Computed values

* CuF2 (Cmce), in the unit cell of AuF2: optB88-vdW near-Fermi-level density of states (DOS, window half-width ≈ 0.2 eV) 0.716 states/eV per atom
* Ni3Sr4P (Pmm2), in the unit cell of Sr4Pt3P: PBEsol near-Fermi-level density of states (DOS, window half-width ≈ 0.2 eV) 0.593 states/eV per atom, VRH shear modulus G 18.28 GPa, Hill-averaged Young's modulus 45.19 GPa, polycrystalline Poisson's ratio ν (Hill average) 0.236, longitudinal wave velocity of the polycrystalline aggregate 3.447 km/s, vt (polycrystal) 2.027 km/s